HSE06 (relaxed in HSE06) run on an O vacancy in amorphous In-Ta oxide (In:Ta = 5:1), mean over sites, Fermi level at the conduction band minimum, against ½O2 (remark: a learned potential made the glass; not checked against measurements; single trapped electrons weren't searched, and may be lower in hybrids) finished: energy required to form the defect in charge state +2 = 2.63 eV
RPBE run on a Si dangling bond (backed by three Si) near the interface of HfSiO4 on Si(001), 0.6 Å into the Si from interface 1, the upper (001) face of Si against HfSiO4, total charge 0, reaction: Si-H → bare Si + H on a nearby anion (remark: one path at one site in one model; the same calculation in HSE06 missed its lab check) finished: activation energy of the forward reaction = 1.74 eV